At the r²SCAN+rVV10 level, Fe2 O7 P2 (P2$_{1}$/c) shows a maximum site-projected spin moment of 3.518 Bohr magnetons.
At the HSE06 hybrid DFT level, the $\mathrm{S_{B}}$ defect (9-fold site) in B4 Fe3 (Immm) (1-in-20 replacement) shows a D(E) averaged from about 0.4 eV below to about 0.4 eV above E$_{F}$ of 0.226 states/eV per atom, a spin polarization P close to the Fermi level of -40.89 %, a total magnetic moment per cell of 46.01 Bohr magnetons and a maximum site-projected spin moment of 3.354 Bohr magnetons.
At the MS-PBEl level, Fe4Pt5Ni (P4/mmm) shows a D(E) averaged from about 0.4 eV below to about 0.4 eV above E$_{F}$ of 0.757 states/eV per atom, a spin polarization P close to the Fermi level of -50.83 % and a maximum site-projected spin moment of 3.175 Bohr magnetons.
At the mBEEF level, Co3 Cu3 Pt2 (C222) (remark: doubtful: the cell isn't fully relaxed) shows a D(E) averaged from about 0.4 eV below to about 0.4 eV above E$_{F}$ of 0.636 states/eV per atom, a spin polarization P close to the Fermi level of -54.33 % and a maximum site-projected spin moment of 2.108 Bohr magnetons.
According to PBEsol+DMFT, Al4 Fe2 Sc1 (I4/mmm) has a largest local d moment surviving at long times in the paramagnet of 1.215 Bohr magnetons and a maximum equal-time d-shell moment of 2.042 Bohr magnetons.
According to HSE12s, a thin (010)-oriented layer of F4 Ni1 Sr1 (slab thickness of about 7 Å, surface indexed in the ordered cell) (remark: not the ground state) has an E$_{vac}$ − E$_{VBM}$ of 8.89 eV.
According to DFT (PBEsol), Al1 Hf2 Si2 (Immm) has a θ$_{D}$ from the mean sound velocity of 406.2 K.
According to r²SCAN+D3(BJ), a (110) slab of Au1 Pd1 V1 (I4mm) (film 13.6 angstroms in thickness) has a D(E) averaged from about 0.2 eV below to about 0.2 eV above E$_{F}$ of 0.737 states/eV per atom, a spin polarization P close to the Fermi level of 52.79 % and a maximum site-projected spin moment of 2.441 Bohr magnetons.